The 119Sn Mössbauer spectrum of Ba2In7Sn in P-4m2 was studied in r2SCAN, where its isomer shift against CaSnO3 or SnO2 (Sn) equals 2.42 mm/s, its quadrupole splitting (Sn) equals 1.16 mm/s, its field gradient Vzz (Sn) equals -14.0 ×10²¹ V/m² and its field gradient's asymmetry (Sn) equals 0.00.

Within r2SCAN, RuSnTe in P2₁/c, no. 14 is found to have an electrons per atom (filled shells, Te 5s) of 1.7, a band centre from the valence band top (filled shells, Te 5s) of -11.81 eV, an electrons per atom (filled shells, Te 5p) of 4.0 and a band centre from the valence band top (filled shells, Te 5p) of -3.60 eV.